Computed values

r2SCAN run on NaOCN [P63mc] finished: volume = 13.9 Å³/atom